Computed values

When manganese aluminum (P4/mmm, tetragonal) (-2.25% strain along [001], no Poisson relaxation) is calculated with DFT-r2SCAN, the mean density of states in a window of roughly ±0.2 eV centred on EF is 0.503 states/eV per atom, the Fermi-surface average of vF is 5.151 10⁵ m/s, the spin polarisation of the electronic states near the Fermi level is -46.10 %, the highest spin moment of any atom is 2.725 μ_B, the total energy per atom referenced to zero strain is 2.828 meV atom⁻¹ and the tension-positive uniaxial stress is -3.437 GPa. Experiment gives unstrained MnAl (τ, P4/mmm) an ordered moment of 1.94 μB (for Mn).
We ran DFT-r2SCAN on Hg7S2Te5 (R3m, rhombohedral) (external pressure of 1.5 GPa) and found that its volume change is -3.164 %.